Simulation summary

| Formula | Symmetry | Case | lab value | Theory | Remark | Result |
|---|---|---|---|---|---|---|
| Ti2PtAl5 | Cmmm | - | - | GGA-PBEsol | - | bulk modulus 135 GPa |
| V2Sn | I4/mmm | - | - | DFT-LDA | without LO-TO splitting | highest zone-center phonon frequency 293 cm⁻¹ |
| rhombohedral CuCaF₆ | R3̄, no. 148 | biaxially strained by +1.6% in the (0001) plane | - | WC | - | net magnetic moment 0.12 μB per atom |
| D03 Fe₃Si | - | ε_[110] = -3.6%, uniaxial | unstrained Fe3Si (D0_3, Fm-3m): saturation moment per atom 1.27 μB (6.5 K, bulk, prepared at 800 C) | r2SCAN+SOC | - | net magnetic moment 1.70 μB per atom |
| Sc6CoNi3Zn2 | I4mm | +1.6% biaxial strain in the (001) plane | - | r2SCAN+rVV10 | - | density of states within about 0.4 eV of the Fermi level 0.638 states/eV per atom; energy relative to the unstrained cell 5.033 meV/atom; mean in-plane stress, positive in tension 3.042 GPa |
| Y4Se3SCl4 | Fmm2 | +0.75% shear strain between [100] and [001] | - | r2SCAN+D3(BJ) | without LO-TO splitting | highest zone-center phonon frequency 281 cm⁻¹ |
| ScTiPt2 | P4/mmm | - | - | r²SCAN | - | density 11.91 g/cm³; mean distance to the nearest neighbour 2.743 Å; lattice constant a 3.104 Å; lattice constant c 6.987 Å; mean distance from the Pt site to its 13 nearest neighbours 2.920 Å |
| Y2CdCu3 | P4mm | - | - | LAK | doubtful: it includes the strain energy of another functional's geometry | formation energy -0.12 eV per atom |
| orthorhombic Sn₂Si₂CGe₃ | Amm2, no. 38 | ε_[001] = -1.5%, uniaxial | - | GGA-PBEsol | without LO-TO splitting | highest zone-center phonon frequency 514 cm⁻¹ |
| YRuIn5 | P4/mmm | - | - | r²SCAN | - | resistivity from phonons at 300 K (in the basal plane) 18.32 μΩ cm; resistivity from phonons at 300 K (along c) 21.40 μΩ cm; electron-phonon coupling constant λ 0.306; electrons' mean free path at 300 K 9.478 nm |
| trigonal Rh₂SrSb₂ | P3₂21, no. 154 | - | - | HLE17 | - | density of states within about 0.4 eV of the Fermi level 0.445 states/eV per atom |
| tetragonal ScFe₂MoN | P4/mmm, no. 123 | keeping the MoFe₂GaN lattice | - | GGA-PBEsol | - | density of states within about 0.2 eV of the Fermi level 1.176 states/eV per atom; spin polarisation near the Fermi level -11.96 %; largest spin moment on one atom 0.176 μB |
| cubic AlLiCs₂Cl₆ | Fm3̄m, no. 225 | - | - | TASK | doubtful | hole mass (harmonic mean over directions) 1.814 m_e |
| tetragonal ZrTiGe | P4/nmm, no. 129 | keeping the TiVGe lattice | - | HSE | - | calculated band gap 0.00 eV |
| tetragonal Pd₅AgV₂ | I4/mmm, no. 139 | - | - | GGA-PBEsol | not the ground state | density of states within about 0.2 eV of the Fermi level 1.133 states/eV per atom; spin polarisation near the Fermi level 93.04 %; shear modulus (Hill average) 87.40 GPa; Young's modulus (Hill average) 228.0 GPa; elastic constant C11 322.7 GPa; elastic constant C12 98.54 GPa |
| ZnTa2O6 | P42/mnm | +1.5% uniaxial strain along [001] | unstrained ZnTa2O6 (Pbcn): static permittivity 37.6 (ceramic, microwave frequency) | GGA-PBEsol | - | static dielectric constant 42.7 |
| rhombohedral Ba₂SSe | R3̄m, no. 166 | - | - | HSE | - | calculated smallest direct gap 3.039 eV |
| trigonal Cd₂SnSSe₂ | P3m1, no. 156 | - | - | DFT-LDA | without LO-TO splitting | highest zone-center phonon frequency 208 cm⁻¹ |
| PbGe3Si | Imm2 | +3% uniaxial strain along [010] | - | PET-MAD-S 1.6 (machine-learned potential) | - | lowest optical phonon at the zone centre (negative if imaginary) 33.17 cm⁻¹ |
| MgAgAs-type PtTiGe | - | +1.5% [110] uniaxial strain, lateral dimensions fixed | - | GGA-PBEsol | - | static dielectric constant 24.5 |
| rhombohedral InRbCs₂F₆ | R3̄, no. 148 | - | - | GGA-PBEsol | - | volume 20.9 Å³ per atom |
| PtPdCuSn | I-4m2 | - | - | GGA-PBEsol | - | formation energy -0.40 eV per atom |
| V2Ta | P-3m1 | - | - | r²SCAN | - | formation energy 0.07 eV per atom |
| rhombohedral In₂Pt₃Zr₂ | R3̄m, no. 166 | - | - | SevenNet-l3i5 (machine-learned potential) | - | volume 20.5 Å³ per atom |
| HfMnAu4 | C2/m | - | - | optPBE-vdW | - | formation energy -0.35 eV per atom |
| cubic AlAuZr | F4̄3m, no. 216 | - | - | r²SCAN | - | hole mass (harmonic mean over directions) 0.303 m_e |
| tetragonal ZnNaKTe₂ | I4̄m2, no. 119 | - | - | vdW-DF3-opt1 | - | hole mass (harmonic mean over directions) 0.523 m_e; shear modulus (Hill average) 8.25 GPa; Young's modulus (Hill average) 22.04 GPa; elastic constant C11 44.49 GPa; elastic constant C12 13.39 GPa |
| Ru2IrCuAl2 | F222 | - | - | WC | - | density of states within about 0.2 eV of the Fermi level 0.834 states/eV per atom |
| monoclinic AlNiCo₂NbTi | C2/m, no. 12 | - | - | HSE | - | volume 12.8 Å³ per atom |
| tetragonal LiHfSc₂ | P4/mmm, no. 123 | - | - | GGA-PBEsol | - | elastic constant C13 27.56 GPa; elastic constant C33 43.07 GPa; elastic constant C44 25.10 GPa; Poisson's ratio (Hill average) 0.262; longitudinal speed of sound in a polycrystal 3.732 km/s; transverse speed of sound in a polycrystal 2.118 km/s |
| RbZnBiF6 | P312 | - | - | HSE06+BSE | - | binding energy of the lowest direct exciton 1.887 eV; energy of the lowest bright exciton 4.179 eV; refractive index at 589 nm with excitons 1.668 |
| monoclinic AgKSbCl₆ | C2, no. 5 | - | - | PET-MAD-S 1.6 (machine-learned potential) | - | shear modulus (Hill average) 4.45 GPa; Young's modulus (Hill average) 12.18 GPa; Poisson's ratio (Hill average) 0.369; longitudinal speed of sound in a polycrystal 2.711 km/s; transverse speed of sound in a polycrystal 1.234 km/s; elastic Debye temperature 132.7 K |